DFT results

| crystal | space group | case | theory | remark | result |
|---|---|---|---|---|---|
| 3C-carborundum | - | vacancy on the Si sublattice (V_Si), 3C polytype, charge +1, spin 1/2, about C2v symmetry, nucleus: C with 4 Si at 1.88 to 1.89 Å, 2.93 Å from the atom with the most spin, mean of 2 alike | PBEsol on HSE06 geometries | a lower, rearranged state exists; the state is in doubt; may be spin-contaminated | carbon-13 contact hyperfine coupling 11.5 MHz; axial component b of the carbon-13 hyperfine tensor (A∥ = a + 2b) 4.02 MHz; local spin population from Voronoi analysis 0.037 electrons |
| monoclinic hafnium dioxide | - | C at an interstitial site (Cᵢ), net spin moment: 0 μB for charge +4, 1 μB for charge +3, metastable defect configuration for charge +3 | HISS | one charge is never the lowest (negative U); such values missed their lab check | reorganization energy in charge state +4, from the optimized geometry of charge state +3 1.36 eV; Huang–Rhys factor S for relaxation in charge state +4 from the geometry of charge state +3 41; effective mode energy in charge state +4, one-dimensional +4/+3 configuration coordinate 29 meV; reorganization energy in charge state +3, from the optimized geometry of charge state +4 1.09 eV; Huang–Rhys factor S for relaxation in charge state +3 from the geometry of charge state +4 32; effective mode energy in charge state +3, one-dimensional +4/+3 configuration coordinate 28 meV |
| cubic indium sesquioxide | - | Ru at an interstitial site (Ruᵢ) | r²SCAN with HSE06 band edges | a lower state may be missing; an unsure finite-size correction; such peaks were too low in GaN | photoluminescence peak energy for radiative recombination of a valence-band hole with the defect in charge state +2 0.88 eV |
| α-cristobalite SiO2(101) with 4.9 single silanols per nm² | - | N atom (in C10H24N3W; bonded to 2 C and W) of the adsorbed product of the step O-H* + W(NtBu)2(NMe2)2 → O-W(NtBu)2(NMe2)* + HNMe2, coverage 0.61 per nm² | r²SCAN+rVV10 | the product may have lower forms | N-C bond length (min) 1.45 angstrom; longest N–C bond 1.46 angstrom; bond length d(N-W) 1.94 angstrom; height above the topmost non-hydrogen atom of the adsorbate-free surface 2.1 angstrom |
| O vacancy in amorphous In–Ga–Zn–O with a cation ratio In:Ga:Zn of 3:2:1 | - | Fermi level at the conduction band edge, relative to ½O₂ | DD-PBE0 | a learned potential made the glass; not checked against measurements; some of its traps are shallow in r2SCAN, and may ionise in a larger cell | root-mean-square deviation of the formation energy from its site average, charge 0 0.40 eV |
| In-Ga-Zn oxide (amorphous, 2:2:1 metal atomic ratio) | - | In atom (bonded to 4 O at 2.06 to 2.16 Å), melt-quench model no. 2, without defects | r²SCAN with semicore states | such values missed their lab check, which had only other elements; a learned potential made the glass | ¹¹⁵In C_Q -328 MHz |
| (001)-oriented polar orthorhombic HfO₂ (space group Pca2_1) between short-circuited (110)-oriented molybdenum electrodes | - | 8-cation-layer film, bcc-Mo strained to the film lattice, abrupt monodomain model, polarization referenced to the cubic fluorite phase | RPBE on r²SCAN+rVV10 geometries | the same calculation in HSE06 missed its lab check | Schottky barrier for electrons ΦBn (P away from the contact) 1.87 eV; electron barrier height for polarization directed toward the interface 2.08 eV; p-type SBH (polarization away from the interface) 2.71 eV; hole injection barrier at the electrode to which the polarization points 2.50 eV |
| rearranged form of bare β-Ga2O3(010), after replacing 7.3 O per nm² by S | - | reaction O(surface) + H2S(g) → S(surface) + H2O(g), 1.37 nm² cell | r²SCAN+rVV10 | not checked against measurements; a rebuilt layer, which a real surface needn't reach | avg. reaction energy, zero to current coverage -0.79 eV; coverage-averaged reaction energy, 5.1 nm⁻² → this coverage -0.39 eV |
| gas-phase dissociative electron attachment e⁻ + WO(OMe)2 → W(OMe)2⁻ + O | - | - | B2GP-PLYP-D3(BJ)//ωB97X-D3(BJ) | not checked against measurements | 0 K thermochemical threshold energy 7.67 eV |
| gas-phase ion-pair formation e⁻ + Zr(CH2tBu)Cl3 → ZrCl3⁻ + CH2tBu⁺ (rearranged) + e⁻ | - | - | r²SCAN-D4//ωB97X-D3(BJ) | not checked against measurements; a ground state's spin is unsure | 0 K thermochemical threshold energy 7.91 eV |
| SiGe (F-43m) with Sn replacing 3.12% of the Si atoms (7.3×10²⁰ cm⁻³) | - | atomically ordered alloy, neutral dopants on a regular lattice, r2SCAN cell of the dopant-free crystal, SOC off | HSE06 on r²SCAN geometries | not checked against measurements | position of the L conduction-band minimum relative to Ec before doping 0.427 eV; doping-induced shift of the L valley relative to the conduction band edge 0.019 eV |
| gaseous MoO(acac)2 | - | name: bis(acetylacetonato)oxomolybdenum | PBE0-D3(BJ)//ωB97X-D3(BJ) | not checked against measurements; a ground state's spin is unsure | EA (adiabatic) 0.86 eV; vertical detachment energy (VDE) of the anion 1.36 eV |
| step in which adsorbed MoI₄ and adsorbed SiH₃ react to give adsorbed MoI₃ and adsorbed SiH₃I on Si-terminated Mo₃Si(110) | - | - | harmonic transition-state theory on RPBE//rev-vdW-DF2 | only an estimate, as no saddle converged | log10 of the reverse reaction rate per site in s⁻¹ at unit coverages and 300 °C -2.0 |
| amorphous In-Ga-Zn oxide (In:Ga:Zn = 1:3:6) | - | O atom (bonded to 1 In, 1 Ga and 1 Zn; 2.78 Å from the defect) at an O vacancy holding one H (charge +1; as H on metal; the missing O was bonded to 1 In, 1 Ga and 1 Zn; nearest metals Ga at 2.0 Å, Zn at 2.3 Å, In at 2.7 Å, Zn at 3.3 Å and Zn at 3.5 Å) | r2SCAN | not checked against measurements; a learned potential made the glass; includes a lasting rearrangement of the glass; without the cell's charged background, about 0.2 eV higher per unit of positive charge; with the core hole its sign may differ | initial-state O 1s core-level shift (CLS) from the mean O binding energy in the defect-free film -0.40 eV; change in the atom's initial-state O 1s binding energy on introducing the defect 0.12 eV |
| Si(111) with a monolayer of H (one on each outermost Si atom) | - | etch step (*Si)Si(OH)3 + H2O(g) + H2O(g) → *SiH + H2O(g) + Si(OH)4(g) (H2O breaking the last Si-Si back bond, with a second H2O as the proton's relay; once the site has reacted with 2 H2O), cell area 1.15 nm² | HSE06-D3(BJ)//r²SCAN+rVV10 with a CCSD(T) cluster correction | not checked against measurements; may include the relief of strain in an etched pit | reaction energy from separated reactants to separated products -1.44 eV; ΔE (separated reactants → adsorbed products) -2.19 eV; product desorption energy (total for both gas molecules) 0.75 eV |
| LiRhSn4 | I4/mcm | r2SCAN structure | r²SCAN+SOC | - | vF (Fermi-surface average) 7.05 ×10⁵ m/s |
| a regular Si-Si bond near the interface of Si4O5N2 on Si(001) | - | 1.0 Å into the Si from interface 1, total charge +1, reaction: among the atoms of Si-H-Si, a step that breaks Si-H and Si-H and forms Si-Si and O-H | r2SCAN | one path at one site in one model; a more direct path may be much lower; the products have a lower arrangement; only H's modes are counted; not checked against measurements | forward-barrier shift from zero-point motion with hydrogen -0.059 eV; ΔE_ZPE‡ (forward, D) -0.042 eV; ΔZPE‡_rev (H) -0.178 eV; ZPVE correction to the reverse reaction barrier with D -0.126 eV; ΔE_ZPE (reaction, H) 0.119 eV; zero-point energy contribution to ΔE of reaction, with deuterium 0.084 eV |
| bare ruthenium(0001) | - | pinacolborane adsorbed, surface cell area 1.01 nm² | r²SCAN+rVV10 | - | adsorption energy for molecular (undissociated) adsorption, negative if favourable -0.66 eV |
| the gas-phase reaction CH3CH2OH + SiCl(OSiH3)3 → HCl + Si(OSiH3)3(OCH2CH3) | - | second reactant: a molecular model of a chloride; surface modeled: silica | ωB97M-V//ωB97X-D3(BJ) | not checked against measurements | enthalpy of activation at 298 K (singlet pathway, from separated reactants) 38.8 kJ/mol |
| wurtzite ZnO | P63mc | N on O's site next to a vacancy of O, charge 0, spin 1/2, about Cs symmetry, nucleus: Zn with 3 O at 1.93 to 1.98 Å, 3.37 Å from the atom with the most spin | PBEsol on HSE06 geometries | this charge is never the stable one | zinc-67 nuclear quadrupole coupling constant (NQCC) 41.3 MHz; local spin population from Voronoi analysis 0.104 electrons |
| bare Mo(110) versus amorphous SiO2 with 4.1 OH per nm² | - | initial uptake of Mo(CO)6 after the inhibitor trimethoxy(phenyl)silane (100 Pa; a layer with a one-molecule gap in each cell wherever it stays), precursor at 10 Pa | transition-state theory on rev-vdW-DF2//r²SCAN+rVV10 (no better than guessing on published processes) | this method missed its lab check on sticking probabilities; first steps on ideal surfaces, not a film's selectivity; one patch of a glass that a learned potential made; the slab has a lower form; this approach missed its lab check on selectivity; uptake on Mo(110) may be too high | log10[uptake rate on Mo(110) / uptake rate on SiO₂] at 150 °C 11.6; log10[uptake rate on Mo(110) / uptake rate on SiO₂] at 250 °C 10.3; log10[uptake rate on Mo(110) / uptake rate on SiO₂] at 350 °C 9.3 |
| the gas-phase abstraction AlCl3 + CH3 → AlCl2 + CH3Cl | - | - | CCSD(T)//ωB97X-D3(BJ) | the same calculation in ωB97M-V missed its lab check on activation energies; the saddle lies below the separated products | enthalpy of the doublet transition state relative to the separated reactants at 298 K 136.2 kJ/mol |
| gaseous Mo(EtCp) | - | name: (ethylcyclopentadienyl)molybdenum | r²SCAN-D4//ωB97X-D3(BJ) | - | sextet-to-doublet electronic energy change 0.43 eV; electronic energy of the quartet relative to the sextet 0.26 eV |
| lithium–beryllium neutral-atom pair in isolation | - | lowest-lying state found, rV(r)/(Z_1Z_2) in atomic units | scalar-relativistic r²SCAN | not checked against measurements | screening function at an interatomic distance of 0.05 Å 0.772; screening function at an interatomic distance of 0.07 Å 0.702; screening function at an interatomic distance of 0.1 Å 0.619; screening function at an interatomic distance of 0.125 Å 0.563; screening function at an interatomic distance of 0.15 Å 0.517; screening function at an interatomic distance of 0.2 Å 0.441 |